Calculations on an O atom (of a hydroxyl; neighbours Zn at 1.99 Å (which has 4 O), Zn at 2.19 Å (5 O), In at 2.28 Å (6 O); H at 0.969 Å; 0.97 Å from the defect) at interstitial H (charge -1; as a hydroxyl; nearest metals Zn at 2.4 Å, Zn at 2.5 Å, In at 2.7 Å, Zn at 2.8 Å and Zn at 3.3 Å) in non-crystalline In–Ga–Zn oxide with [In]:[Ga]:[Zn] = 1:1:2 with r2SCAN meta-GGA (remark: not checked against measurements; a learned potential made the glass; metals trap two of the electrons, and in HSE06 such forms are almost never as stable as charge +1; includes a lasting rearrangement of the glass; without the cell's charged background, about 0.2 eV higher per unit of positive charge; with the core hole its sign may differ) yield an O 1s XPS binding energy shift (initial-state approximation) referenced to the mean of all O sites in the defect-free film of 1.07 eV and an initial-state oxygen 1s core-electron binding energy minus that of the same atom without the defect of 1.55 eV.

With rev-vdW-DF2, we obtain for cyclo[CH2CH2CH2CH2CH2CH2CH2CH2](ads) → cyclo[CH2CH2CH2CH2CH2CH2CH2CH](ads) + H(ads) on the Al-terminated (001) surface of θ-CuAl2 (remark: this method missed its lab check) a barrier height from the adsorbed reactant to the transition state of 1.42 eV and an apparent activation energy relative to the gas-phase reactant of 0.87 eV.

Calculations on interstitial Cu in zinc-blende GaAs (F-43m) (charge +1, no free-carrier scattering, 1e20 defects/cm³) with HSE06 (partly with r2SCAN force constants) + T-matrix and Boltzmann transport (remark: the same calculation in r2SCAN missed its lab check on dopants that give free carriers; the defect's scattering is probably a little low; rough, as it relaxed to another structure than r2SCAN's; that move may be an artifact of one k-point) yield a κL reduction at 300 K of 49 % and an excess thermal resistivity at 300 K of 21 m K/kW.

Calculations on the second intermediate formed during Si–N scission of Si(NH2)2F-NHSiH3 (Si3N4 cluster model) by aqueous H3PO4 (4 further explicit waters, etchant at 1 mol/L, associative path; at this point: adduct) with ωB97M-V/SMD//B3LYP-D4 yield a Si(central)–N(leaving) Wiberg index of 0.81, a charge of the central Si in Knizia's intrinsic atomic orbital scheme of 1.85 e, an IAO charge on the leaving N of -1.19 e and a Si-O Wiberg bond order (new bond) of 0.66.

With HSE06 ΔSCF on r2SCAN+rVV10 geometries, we obtain for a Si atom (bonded to O and 3 C) of intact adsorbed SiMe3(OH) on amorphous Al2O3 surface with OH at an areal density of 7.2 nm⁻² (surface concentration Γ = 0.90 nm⁻²) (remark: its lab check passed, but had no case like this; one small patch, and a learned potential made the glass; the surface is metastable, as it has a lower form) a Si 2p3/2 core-level binding energy (CLBE, from the surface's pre-adsorption vacuum level, aligned to one measured peak) of 107.15 eV.

Calculations on an ordered monolayer of the thiol C12H26S (R-SH → RS* + H*, R = dodecyl, H* on a surface anion) on clean GaN(10-10) surface (3.04 × 10¹⁴ molecules/cm², 1 per cell) with BEEF-vdW on rev-vdW-DF2 geometries (remark: this kind of calculation missed its lab check; such changes were mostly too negative) yield a change in work function after coating, taken as the vacuum-level step with band bending neglected of -0.03 eV.

Calculations on the reaction [C2H5S]* + HfCp(NMe2)3 → NMe2* + [C2H5S]Hf(C5H5)(NMe2)2 (HfCp(NMe2)3 = (cyclopentadienyl)tris(dimethylamido)hafnium) at a full inhibitor layer of ethanethiol (bound by EtSH → C2H5S* + ½ H2; 6.3 per nm²) on clean ruthenium (0001) surface (1.57 nm² surface unit cell, gas-phase pressure of 10 Pa) with transition-state theory on r2SCAN+rVV10 (remark: not checked against measurements; a structure isn't fully relaxed; an inhibitor lifts off the surface, over an unknown barrier; from a constrained structure, not a true saddle; with estimated vibrations) yield a log10 of the pre-exponential factor for the reaction from the adsorbed state in s⁻¹ at 250 °C of 8.4 and a log10(k/s⁻¹) from the adsorbed state at 250 °C of -43.2.

With HSE06 hybrid DFT, we obtain for hydrogen at an interstitial site complexed with hydrogen at an interstitial site in B1 magnesium oxide (charge -1, spin 1/2, about D2h symmetry, nucleus: H with 1 H at 1.21 Å and 4 Mg at 1.76 to 2.04 Å, part of the defect and with the most spin, mean of 2 alike) (remark: this charge is never the stable one) an eigenvalue of A(¹H) closest to zero of 605 MHz, a median-magnitude eigenvalue of A(¹H) of 606 MHz and a ¹H HFC Azz (principal value of largest magnitude) of 615 MHz.